Q: What does rev-vdW-DF2 give for adsorbed cyclo-CH2CH2CHCHCH on the (111) surface of copper?
A: The minimum adsorbate–surface C–Cu distance is 2.09 Å and the longest C-C bond length in the adsorbate is 1.55 Å.